{"formula": "hydroxylated wurtzite ZnO(0001) (5.6 bridging OH/nm²)", "case": "N atom (in C6H18N3Sn; bonded to 2 C and Sn, and to Zn of the surface; one of 2 alike) of the adsorbed product of the step O-H* + Sn(NMe2)4 → O-Sn(NMe2)3* + HNMe2, coverage = 0.92/nm2", "xc": "HSE06 ΔSCF on r2SCAN+rVV10 geometries", "remark": "not checked against measurements; the slab has an unscreened polarization field; the product may have lower forms", "core-level N 1s binding-energy shift (relative to N bonded to 2 C and Sn in gaseous Sn(NMe2)4) [eV]": -2.30}
{"formula": "wurtzite gallium nitride", "sg": "P6_3mc, hexagonal", "case": "P–N complex (P(N)–N(i)), charge -1, atom: N with 1 P at 1.69 Å and 3 Ga at 1.83 to 2.08 Å, part of the defect", "xc": "r2SCAN ΔSCF", "remark": "such values missed their lab check", "core-level N 1s binding-energy shift (relative to the perfect crystal) [eV]": -1.63, "initial-state part of the N 1s shift (relative to the perfect crystal) [eV]": -1.80, "final-state (screening) part of the N 1s shift (relative to the perfect crystal) [eV]": 0.17}
{"formula": "amorphous HfO2 with 6.7 OH per nm²", "case": "N atom (bonded to 2 C and Si) of intact adsorbed SiH3(NiPr2), coverage 0.84 per nm²", "xc": "PBEsol ΔSCF on r2SCAN+rVV10 geometries", "remark": "not checked against measurements; one small patch, and a learned potential made the glass", "core-level N 1s binding-energy shift (relative to N bonded to 2 C and Si in gaseous SiH3(NiPr2)) [eV]": -0.75}
{"formula": "OH-terminated α-cristobalite SiO2(101) bearing 4.9 single Si–OH groups per square nanometer", "case": "N atom (in C10H24MoN3; bonded to 2 C and Mo) of the adsorbed product of the step O-H* + Mo(NtBu)2(NMe2)2 → O-Mo(NtBu)2(NMe2)* + HNMe2, coverage = 0.61/nm2", "xc": "HSE06 ΔSCF on r2SCAN+rVV10 geometries", "remark": "not checked against measurements; the product may have lower forms", "core-level N 1s binding-energy shift (relative to N bonded to 2 C and Mo in gaseous Mo(NtBu)2(NMe2)2) [eV]": 0.88}
{"formula": "amorphous Al2O3 with 7.2 OH per nm²", "case": "N atom (in C12H31N4W; bonded to C and W; one of 2 alike) of reacted W(NtBu)2(NMe2)2 (turned into C12H31N4W (with H from the slab, on O)), coverage 0.45 per nm²", "xc": "r2SCAN ΔSCF on r2SCAN+rVV10 geometries", "remark": "not checked against measurements; one small patch, and a learned potential made the glass; the surface is metastable, as it has a lower form; other products may be lower", "core-level N 1s binding-energy shift (relative to N bonded to C and W in gaseous W(NtBu)2(NMe2)2) [eV]": 0.54, "initial-state part of the N 1s shift (relative to N bonded to C and W in gaseous W(NtBu)2(NMe2)2) [eV]": 1.10, "final-state (screening) part of the N 1s shift (relative to N bonded to C and W in gaseous W(NtBu)2(NMe2)2) [eV]": -0.56}
{"formula": "β-silicon nitride", "case": "O incorporated on the N sublattice (ON), charge +1, on the N site with 3 Si at 1.73 Å, atom: N with 3 Si at 1.71 to 1.75 Å, 2.8 Å from the defect", "xc": "HSE06 ΔSCF on r2SCAN geometries", "remark": "such values missed their lab check", "core-level N 1s binding-energy shift (relative to the same site in the perfect crystal) [eV]": 0.76, "core-level N 1s binding-energy shift (relative to the mean over N's sites in the perfect crystal) [eV]": 0.86}
{"formula": "clean RuAl(110) surface", "case": "N atom (bonded to 2 C and Si, and to Ru of the surface; one of 2 alike) of intact adsorbed SiMe2(NMe2)2, coverage = 1.00/nm2", "xc": "RPBE ΔSCF on r2SCAN+rVV10 geometries", "remark": "not checked against measurements; the hole is probably overscreened in this small cell", "core-level N 1s binding-energy shift (relative to N bonded to 2 C and Si in gaseous SiMe2(NMe2)2, after adding the adsorbate-free surface's work function) [eV]": 0.63}
{"formula": "adsorbate-free Al (111) facet", "case": "N atom (in C6H18HfN3; bonded to 2 C and Hf; one of 2 alike) of the adsorbed product of the step Hf(NMe2)4 → Hf(NMe2)3* + NMe2*, coverage = 0.91/nm2", "xc": "r2SCAN ΔSCF on r2SCAN+rVV10 geometries", "remark": "not checked against measurements; the product may have lower forms; the hole is probably overscreened in this small cell", "core-level N 1s binding-energy shift (relative to N bonded to 2 C and Hf in gaseous Hf(NMe2)4, after adding the adsorbate-free surface's work function) [eV]": -0.65, "final-state (screening) part of the N 1s shift (relative to N bonded to 2 C and Hf in gaseous Hf(NMe2)4, after adding the adsorbate-free surface's work function) [eV]": -1.87}
{"formula": "2H-tungsten disulfide", "case": "C–N complex (CS–NS), 2H polytype, at the measured lattice, charge -1, atom: N with 1 C at 1.68 Å and 3 W at 2.04 Å, part of the defect", "xc": "PBEsol ΔSCF on r2SCAN geometries", "remark": "such values missed their lab check", "core-level N 1s binding-energy shift (relative to N on S's site at charge -1) [eV]": 1.24}
{"formula": "wurtzite aluminum nitride", "case": "Ti–H complex (Ti(Al)–H(i)), charge 0, atom: N with 3 Al at 1.88 to 1.91 Å and 1 Ti at 1.98 Å, 2.0 Å from the defect", "xc": "r2SCAN ΔSCF", "remark": "such values missed their lab check", "core-level N 1s binding-energy shift (relative to the perfect crystal) [eV]": 0.05, "initial-state part of the N 1s shift (relative to the perfect crystal) [eV]": 0.38, "final-state (screening) part of the N 1s shift (relative to the perfect crystal) [eV]": -0.33}
{"formula": "adsorbate-free Rh (111) facet", "case": "N atom (in C6H18HfN3; bonded to 2 C and Hf) of the adsorbed product of the step Hf(NMe2)4 → Hf(NMe2)3* + NMe2*, coverage = 1.01/nm2", "xc": "PBEsol ΔSCF on r2SCAN+rVV10 geometries", "remark": "not checked against measurements; the product may have lower forms; the hole is probably overscreened in this small cell", "core-level N 1s binding-energy shift (relative to N bonded to 2 C and Hf in gaseous Hf(NMe2)4, after adding the adsorbate-free surface's work function) [eV]": 0.24}
{"formula": "bare CoSi2(111) slab whose topmost trilayer is Si–Co–Si", "case": "N atom (bonded to 2 H and N) of intact adsorbed N2H4, coverage = 0.91/nm2", "xc": "r2SCAN ΔSCF on r2SCAN+rVV10 geometries", "remark": "not checked against measurements", "core-level N 1s binding-energy shift (relative to N bonded to 2 H and N in gaseous N2H4, after adding the adsorbate-free surface's work function) [eV]": -0.82, "initial-state part of the N 1s shift (relative to N bonded to 2 H and N in gaseous N2H4, after adding the adsorbate-free surface's work function) [eV]": 2.22, "final-state (screening) part of the N 1s shift (relative to N bonded to 2 H and N in gaseous N2H4, after adding the adsorbate-free surface's work function) [eV]": -3.04}
{"formula": "adsorbate-free Mo (110) facet", "case": "N atom (in C8H24N4Ta; bonded to 2 C and Ta, and to Mo of the surface; N-C 1.45 to 1.47 Å, N-Ta 2.35 Å, N-surface Mo 2.19 Å) of reacted Ta(NMe2)5 (split into C8H24N4Ta (on Mo) and C2H6N (on Mo)), coverage = 0.89/nm2", "xc": "RPBE ΔSCF on r2SCAN+rVV10 geometries", "remark": "not checked against measurements; other products may be lower", "core-level N 1s binding-energy shift (relative to N bonded to 2 C and Ta in gaseous Ta(NMe2)5, the mean over its unlike such atoms, after adding the adsorbate-free surface's work function) [eV]": 0.27}
{"formula": "adsorbate-free Ir (111) facet", "case": "N atom (bonded to 3 C, and to Ir of the surface) of intact adsorbed NMe3, coverage = 0.98/nm2", "xc": "PBEsol ΔSCF on r2SCAN+rVV10 geometries", "remark": "not checked against measurements", "core-level N 1s binding-energy shift (relative to N bonded to 3 C in gaseous NMe3, after adding the adsorbate-free surface's work function) [eV]": 0.86}
{"formula": "GaN with SiO2 films on its polar faces", "case": "N atom (bonded to 1 H at 1.00 Å and 3 Ga at 1.95 to 1.96 Å; bonded to the added H; 6.2 Å into the GaN from the interface at the N face (000-1) of GaN) at interstitial H (charge +1; 5.2 Å into the GaN from the interface at the N face (000-1) of GaN) in a stack", "xc": "r2SCAN ΔSCF on HSE06 geometries", "remark": "atoms' shifts narrowly missed their lab check; one small model of the interface", "core-level N 1s binding-energy shift (relative to the same atom without the defect) [eV]": 1.20}
{"formula": "Si3N4/Si(001)", "case": "N atom (bonded to 1 H at 1.02 Å and 2 Si at 1.70 to 1.72 Å; at the interface) in a stack", "xc": "PBEsol ΔSCF on HSE06 geometries", "remark": "atoms' shifts narrowly missed their lab check; one small model of the interface", "core-level N 1s binding-energy shift (relative to the mean line inside the amorphous Si3N4) [eV]": -0.51, "initial-state part of the N 1s shift (relative to the mean line inside the amorphous Si3N4) [eV]": -0.31, "final-state (screening) part of the N 1s shift (relative to the mean line inside the amorphous Si3N4) [eV]": -0.20}
{"formula": "GaN with Si3N4 films on its polar faces", "case": "N atom (bonded to 3 Si at 1.64 to 1.80 Å; 2.9 Å from the defect's centre; 4.3 Å into the amorphous Si3N4 from the interface at the Ga face (0001) of GaN) at an N vacancy (charge +1; 5.1 Å into the amorphous Si3N4 from the interface at the Ga face (0001) of GaN) in a stack", "xc": "HSE06 ΔSCF", "remark": "atoms' shifts narrowly missed their lab check; one small model of the interface; includes a wider rearrangement of the stack; atoms move off their sites; not converged with the cell's size", "core-level N 1s binding-energy shift (relative to the same atom without the defect) [eV]": 0.76}
{"formula": "SiO2/Si3N4", "case": "N atom (bonded to 3 Si at 1.73 to 1.80 Å; 6.7 Å into the amorphous Si3N4 from the interface) in a stack", "xc": "r2SCAN ΔSCF on HSE06 geometries", "remark": "atoms' shifts narrowly missed their lab check; one small model of the interface", "core-level N 1s binding-energy shift (relative to the mean line inside the amorphous Si3N4) [eV]": 0.18}
{"formula": "ordered Hf0.5Zr0.5O2", "sg": "Pc, monoclinic", "case": "C–N complex (CO–NO), polar orthorhombic phase, Hf and Zr in alternate (001) planes, charge +3, on the O site with 2 Hf at 2.04 to 2.13 Å and 1 Zr at 2.17 Å and the O site with 2 Hf at 2.13 to 2.25 Å and 2 Zr at 2.13 to 2.26 Å, atom: N with 1 C at 1.31 Å, 2 Hf at 2.22 to 2.45 Å and 2 Zr at 2.27 to 2.64 Å, part of the defect", "xc": "HSE06 ΔSCF on r2SCAN geometries", "remark": "such values missed their lab check", "core-level N 1s binding-energy shift (relative to N on O's site at charge -1) [eV]": 3.36}
{"formula": "bare Si0.5Ge0.5(100), with buckled dimers (p(2×2))", "case": "N atom (in C2H6N; bonded to 2 C, and to Si of the surface) of reacted SiMe2(NMe2)2 (split into C4H12NSi (on Ge and Si) and C2H6N (on Si)), coverage 0.82 per nm²", "xc": "PBEsol ΔSCF on r2SCAN+rVV10 geometries", "remark": "not checked against measurements; one random arrangement of the alloy; other products may be lower", "core-level N 1s binding-energy shift (relative to N bonded to 2 C and Si in gaseous SiMe2(NMe2)2) [eV]": -0.53}
{"formula": "bare (001) surface of C54-TiSi2", "case": "N atom (in C4H10N; bonded to 2 C, and to Si and Ti of the surface) of reacted Ta(NtBu)(NEt2)3 (split into C12H29N3Ta (on Si and Ti) and C4H10N (on Si and Ti)), coverage = 0.64/nm2", "xc": "PBEsol ΔSCF on r2SCAN+rVV10 geometries", "remark": "not checked against measurements; the thin slab distorts; the surface is metastable, as it has a lower form; other products may be lower", "core-level N 1s binding-energy shift (relative to N bonded to 2 C and Ta in gaseous Ta(NtBu)(NEt2)3, after adding the adsorbate-free surface's work function) [eV]": -0.45}
{"formula": "bare, unpassivated NiSi(010) (space group No. 62, Pnma setting, b shortest)", "case": "N atom (bonded to 2 Si and 2 Ni of the surface) of reacted NO (split into N (on Ni and Si) and O (on Si)), coverage = 0.89/nm2", "xc": "r2SCAN ΔSCF on r2SCAN+rVV10 geometries", "remark": "not checked against measurements; the thin slab distorts; the surface is metastable, as it has a lower form; other products may be lower", "core-level N 1s binding-energy shift (relative to N bonded to 3 H in gaseous NH3, after adding the adsorbate-free surface's work function) [eV]": -4.25, "initial-state part of the N 1s shift (relative to N bonded to 3 H in gaseous NH3, after adding the adsorbate-free surface's work function) [eV]": 1.12, "final-state (screening) part of the N 1s shift (relative to N bonded to 3 H in gaseous NH3, after adding the adsorbate-free surface's work function) [eV]": -5.37}
{"formula": "bare GaAs(110)", "case": "N atom (in C6H18HfN3; bonded to 2 C and Hf, and to Ga of the surface) of the adsorbed product of the step Hf(NMe2)4 → Hf(NMe2)3* + NMe2*, coverage 0.74 per nm²", "xc": "PBEsol ΔSCF on r2SCAN+rVV10 geometries", "remark": "not checked against measurements; the product may have lower forms", "core-level N 1s binding-energy shift (relative to N bonded to 2 C and Hf in gaseous Hf(NMe2)4) [eV]": 0.83}
{"formula": "amorphous InGaZnO4 with 6.9 OH per nm²", "case": "N atom (in C10H31N5Ta; bonded to 2 C and Ta, and to Ga of the surface) of reacted Ta(NMe2)5 (turned into C10H31N5Ta (with H from the slab, on Ga and O)), coverage 0.86 per nm²", "xc": "PBEsol ΔSCF on r2SCAN+rVV10 geometries", "remark": "not checked against measurements; one small patch, and a learned potential made the glass; the surface is metastable, as it has a lower form; other products may be lower", "core-level N 1s binding-energy shift (relative to N bonded to 2 C and Ta in gaseous Ta(NMe2)5, the mean over its unlike such atoms) [eV]": 0.49}
{"formula": "bixbyite indium oxide", "sg": "Ia-3, cubic", "case": "N–Zr complex (NO–ZrIn), charge 0, on the In site with 6 O at 2.13 to 2.23 Å, atom: N with 1 Zr at 2.07 Å and 3 In at 2.13 to 2.21 Å, part of the defect", "xc": "r2SCAN ΔSCF", "remark": "such values missed their lab check", "core-level N 1s binding-energy shift (relative to N on O's site at charge -1) [eV]": 0.45, "initial-state part of the N 1s shift (relative to N on O's site at charge -1) [eV]": 0.35, "final-state (screening) part of the N 1s shift (relative to N on O's site at charge -1) [eV]": 0.10}
{"formula": "clean NiAl(110) surface", "case": "N atom (in C6H18N3Si; bonded to 2 C and Si, and to Al of the surface; one of 2 alike) of reacted SiH(NMe2)3 (split into C6H18N3Si (on Al and Ni) and H (on Ni)), coverage = 1.08/nm2", "xc": "r2SCAN ΔSCF on r2SCAN+rVV10 geometries", "remark": "not checked against measurements; other products may be lower; the hole is probably overscreened in this small cell", "core-level N 1s binding-energy shift (relative to N bonded to 2 C and Si in gaseous SiH(NMe2)3, after adding the adsorbate-free surface's work function) [eV]": 0.39, "final-state (screening) part of the N 1s shift (relative to N bonded to 2 C and Si in gaseous SiH(NMe2)3, after adding the adsorbate-free surface's work function) [eV]": -2.37}
{"formula": "clean TiN(100) surface", "case": "N atom (bonded to 3 C, and to Ti of the surface) of intact adsorbed NEt3, coverage = 0.86/nm2", "xc": "PBEsol ΔSCF on r2SCAN+rVV10 geometries", "remark": "not checked against measurements; the hole is probably overscreened in this small cell", "core-level N 1s binding-energy shift (relative to N bonded to 3 C in gaseous NEt3, after adding the adsorbate-free surface's work function) [eV]": -0.46}
{"formula": "adsorbate-free cubic-phase TaN(100) with structural distortion", "case": "N atom (in N2; bonded to N) of reacted N2O (split into N2 (on Ta) and O (on Ta)), coverage = 0.65/nm2", "xc": "PBEsol ΔSCF on r2SCAN+rVV10 geometries", "remark": "not checked against measurements; the thin slab distorts; the surface is metastable, as it has a lower form; the slab is probably too thin, so it may be 0.4 eV off; other products may be lower", "core-level N 1s binding-energy shift (relative to N bonded to N and O in gaseous N2O, after adding the adsorbate-free surface's work function) [eV]": -9.74}
{"formula": "bare W(110)", "case": "N atom (bonded to 3 C, and to W of the surface; one of 2 alike) of intact adsorbed 1,3-dimethylimidazol-2-ylidene, coverage 0.88 per nm²", "xc": "r2SCAN ΔSCF on r2SCAN+rVV10 geometries", "remark": "not checked against measurements", "core-level N 1s binding-energy shift (relative to N bonded to 3 C in gaseous IMe, after adding the adsorbate-free surface's work function) [eV]": -0.72, "initial-state part of the N 1s shift (relative to N bonded to 3 C in gaseous IMe, after adding the adsorbate-free surface's work function) [eV]": 2.06, "final-state (screening) part of the N 1s shift (relative to N bonded to 3 C in gaseous IMe, after adding the adsorbate-free surface's work function) [eV]": -2.78}
{"formula": "β-Ga2O3", "sg": "C2/m", "case": "N on O's site next to interstitial H, charge 0, on the O site with 3 Ga at 1.84 to 1.94 Å, atom: N with 1 H at 1.03 Å and 3 Ga at 1.88 to 1.96 Å, part of the defect", "xc": "HSE06 ΔSCF on r2SCAN geometries", "remark": "such values missed their lab check", "core-level N 1s binding-energy shift (relative to N on O's site at charge -1) [eV]": 1.75}
{"formula": "hafnon (hafnium silicate)", "case": "N–vacancy complex (NO–VO), charge -1, atom: N with 1 Si at 1.67 Å and 2 Hf at 2.03 to 2.11 Å, part of the defect", "xc": "PBEsol ΔSCF on r2SCAN geometries", "remark": "such values missed their lab check", "core-level N 1s binding-energy shift (relative to N on O's site at charge -1) [eV]": 0.21}
{"formula": "2H-MoS2", "sg": "P63/mmc", "case": "F on S's site next to N on S's site, 2H polytype, at the measured lattice, charge 0, atom: N with 3 Mo at 1.97 to 1.98 Å and 1 F at 2.41 Å, part of the defect", "xc": "HSE06 ΔSCF on r2SCAN geometries", "remark": "such values missed their lab check", "core-level N 1s binding-energy shift (relative to N on S's site at charge -1) [eV]": 0.76}